Task: estimate the hybrid DFT (HSE06) result for substitutional indium (In_Al) near the interface in an amorphous Al2O3-on-InGaZnO4 stack, both layers amorphous (0.2 Å into the amorphous InGaZnO4 from interface 1, at a site bonded to 5 O) (remark: one site in one model; this method missed its lab check).
Answer: thermodynamic transition level ε(+2/0) relative to the valence band maximum of amorphous InGaZnO4 1.31 eV, E_CBM(a-InGaZnO4) − ε(+2/0) 1.31 eV, thermodynamic transition level ε(+2/0) relative to the valence band maximum of amorphous Al2O3 0.93 eV and E_CBM(a-Al2O3) − ε(+2/0) 4.51 eV

Q: What does TASK give for V_O with added H near the a-SiO2/a-InGaZnO4 interface (6.3 Å into the amorphous InGaZnO4 from interface 2) (remark: one site in one model; the glass itself may hold the carrier; the passivant doesn't stay bonded at the defect; an unsure charge correction; the same calculation in HSE06 missed its lab check)?
A: The thermodynamic transition level ε(+3/+1) relative to the valence band maximum of amorphous InGaZnO4 is 1.99 eV.